Calculated properties

## InGa2ScN4(11-20) slab (P3m1), 8.4 Å thick
PBEsol results
nearest-neighbor distance averaged over all atoms: 1.962 angstrom
slab thickness d between the centres of the outermost atoms: 7.114 angstrom
minimum distance between any two atoms: 1.839 angstrom

## AlN (P-6m2), sheet, 3 layers
rVV10 results
nearest-neighbor distance averaged over all atoms: 1.813 angstrom
separation of the outermost nuclei along the surface normal: 6.041 angstrom
mean interlayer spacing ⟨d⟩: 3.018 angstrom

## Hf3Ge2(100) slab (P4/mbm), 3.6 Å thick
PBEsol results
nearest-neighbor distance averaged over all atoms: 2.734 angstrom
slab thickness d between the centres of the outermost atoms: 2.057 angstrom
minimum distance between any two atoms: 2.621 angstrom

## WSeTe (P63mc), isolated sheet, 2-layer
r2SCAN+D3(BJ) results
nearest-neighbor distance averaged over all atoms: 2.602 angstrom
separation of the outermost nuclei along the surface normal: 10.29 angstrom
mean interlayer spacing ⟨d⟩: 6.824 angstrom

## LaAu (Cmcm), (010) surface, 11.4 Å film
r²SCAN results
nearest-neighbor distance averaged over all atoms: 3.134 angstrom
slab thickness d between the centres of the outermost atoms: 8.801 angstrom
minimum distance between any two atoms: 3.091 angstrom

## Li3In (Fm-3m), (110) surface, 7.0 Å film
PBE results
nearest-neighbor distance averaged over all atoms: 2.759 angstrom
slab thickness d between the centres of the outermost atoms: 4.773 angstrom
minimum distance between any two atoms: 2.637 angstrom

## Ge5SiAsP5 (Cm), isolated sheet, 3-layer
PBE+D3(BJ) results
nearest-neighbor distance averaged over all atoms: 2.346 angstrom
separation of the outermost nuclei along the surface normal: 17.31 angstrom
mean interlayer spacing ⟨d⟩: 6.175 angstrom

## fcc zinc(001) slab, 9.6 Å thick
PBEsol results
nearest-neighbor distance averaged over all atoms: 2.703 angstrom
minimum distance between any two atoms: 2.703 angstrom

## AuAg3(0001) slab (P63/mmc), 4.7 Å thick
PBEsol results
nearest-neighbor distance averaged over all atoms: 2.861 angstrom
slab thickness d between the centres of the outermost atoms: 2.382 angstrom
minimum distance between any two atoms: 2.860 angstrom

## TiAl4(001) slab (Immm), 21.1 Å thick
PBE results
nearest-neighbor distance averaged over all atoms: 2.779 angstrom
slab thickness d between the centres of the outermost atoms: 19.83 angstrom
minimum distance between any two atoms: 2.747 angstrom

## Hg4ZnTe5(100) slab (I-4m2), 7.0 Å thick
PBE results
nearest-neighbor distance averaged over all atoms: 2.778 angstrom
slab thickness d between the centres of the outermost atoms: 5.070 angstrom
minimum distance between any two atoms: 2.638 angstrom

## NbP (I41md), (110) surface, 7.1 Å film
PBE results
nearest-neighbor distance averaged over all atoms: 2.465 angstrom
slab thickness d between the centres of the outermost atoms: 6.029 angstrom
minimum distance between any two atoms: 2.390 angstrom

## La2Co2O3Se2 (I4/mmm), (100) surface, 4.0 Å film
PBEsol results
remark: not the ground state
nearest-neighbor distance averaged over all atoms: 2.234 angstrom
slab thickness d between the centres of the outermost atoms: 4.146 angstrom
minimum distance between any two atoms: 2.038 angstrom

## TaSnS2Se2 (Pm), isolated sheet, 2-layer
PBE+D3(BJ) results
nearest-neighbor distance averaged over all atoms: 2.530 angstrom
separation of the outermost nuclei along the surface normal: 8.989 angstrom
mean interlayer spacing ⟨d⟩: 5.840 angstrom

## FePtGa2(110) slab (P4/mmm), 10.5 Å thick
PBEsol results
remark: doubtful
nearest-neighbor distance averaged over all atoms: 2.499 angstrom
slab thickness d between the centres of the outermost atoms: 8.743 angstrom
minimum distance between any two atoms: 2.409 angstrom

## silicon carbide (P-6m2), isolated sheet, 1 monolayer
rev-vdW-DF2 results
nearest-neighbor distance averaged over all atoms: 1.786 angstrom
separation of the outermost nuclei along the surface normal: 0.000 angstrom
unit cell dimension a: 3.093 angstrom

## HfWN2O2(010) slab (Pc), 10.1 Å thick
PBEsol results
nearest-neighbor distance averaged over all atoms: 1.921 angstrom
slab thickness d between the centres of the outermost atoms: 9.689 angstrom
minimum distance between any two atoms: 1.767 angstrom

## ZnTi4As4Se(001) slab (I4/mmm), 10.1 Å thick
PBEsol results
nearest-neighbor distance averaged over all atoms: 2.459 angstrom
slab thickness d between the centres of the outermost atoms: 8.746 angstrom
minimum distance between any two atoms: 2.414 angstrom

## In2Ga3PAs4(100) slab (I-4m2), 6.1 Å thick
PBEsol results
nearest-neighbor distance averaged over all atoms: 2.488 angstrom
slab thickness d between the centres of the outermost atoms: 4.710 angstrom
minimum distance between any two atoms: 2.452 angstrom

## hafnia(100) slab (Pca21), 5.2 Å thick
r²SCAN results
nearest-neighbor distance averaged over all atoms: 1.987 angstrom
slab thickness d between the centres of the outermost atoms: 4.480 angstrom
minimum distance between any two atoms: 1.980 angstrom

## InGa2Al2As5 (Cm), (010) surface, 8.2 Å film
PBE results
nearest-neighbor distance averaged over all atoms: 2.488 angstrom
slab thickness d between the centres of the outermost atoms: 6.929 angstrom
minimum distance between any two atoms: 2.452 angstrom

## rh-indium(III) oxide(0001) slab, 9.7 Å thick
r²SCAN results
nearest-neighbor distance averaged over all atoms: 2.077 angstrom
slab thickness d between the centres of the outermost atoms: 7.513 angstrom
minimum distance between any two atoms: 1.987 angstrom

## Nb2VCN2(001) slab (I4/mmm), 13.4 Å thick
PBE results
nearest-neighbor distance averaged over all atoms: 2.082 angstrom
slab thickness d between the centres of the outermost atoms: 11.12 angstrom
minimum distance between any two atoms: 1.977 angstrom

## zinc-blende AlP (F-43m), (110) surface, 5.8 Å film
r²SCAN results
nearest-neighbor distance averaged over all atoms: 2.338 angstrom
slab thickness d between the centres of the outermost atoms: 4.214 angstrom
minimum distance between any two atoms: 2.317 angstrom

## BiSbTe3 (Cm), isolated sheet, 1 monolayer
PBE+D3(BJ) results
nearest-neighbor distance averaged over all atoms: 3.039 angstrom
separation of the outermost nuclei along the surface normal: 7.604 angstrom
unit cell dimension a: 4.289 angstrom
b-axis length: 22.34 angstrom

## Ni3Sn2Sb2(001) slab (C2/m), 5.2 Å thick
PBE results
nearest-neighbor distance averaged over all atoms: 2.555 angstrom
slab thickness d between the centres of the outermost atoms: 3.050 angstrom
minimum distance between any two atoms: 2.530 angstrom

## NbW3S5Se3 (Cm), isolated sheet, 2-layer
PBE+D3(BJ) results
nearest-neighbor distance averaged over all atoms: 2.448 angstrom
separation of the outermost nuclei along the surface normal: 9.581 angstrom
mean interlayer spacing ⟨d⟩: 6.096 angstrom

## MoSeTe (P-3m1), sheet, 1 layer
PBE+D3(BJ) results
nearest-neighbor distance averaged over all atoms: 2.600 angstrom
separation of the outermost nuclei along the surface normal: 3.499 angstrom
unit cell dimension a: 3.392 angstrom

## LaY (R3m), (11-20) surface, 5.5 Å film
PBE results
nearest-neighbor distance averaged over all atoms: 3.481 angstrom
slab thickness d between the centres of the outermost atoms: 3.748 angstrom
minimum distance between any two atoms: 3.396 angstrom

## ScCu2AlO4(010) slab (C2/m), 7.6 Å thick
PBEsol results
nearest-neighbor distance averaged over all atoms: 1.851 angstrom
slab thickness d between the centres of the outermost atoms: 6.244 angstrom
minimum distance between any two atoms: 1.746 angstrom

## CdHgSTe(11-20) slab (P3m1), 6.5 Å thick
PBEsol results
nearest-neighbor distance averaged over all atoms: 2.562 angstrom
slab thickness d between the centres of the outermost atoms: 5.044 angstrom
minimum distance between any two atoms: 2.458 angstrom

## PtNiGeSi(100) slab (P21), 9.7 Å thick
PBE results
nearest-neighbor distance averaged over all atoms: 2.410 angstrom
slab thickness d between the centres of the outermost atoms: 8.327 angstrom
minimum distance between any two atoms: 2.354 angstrom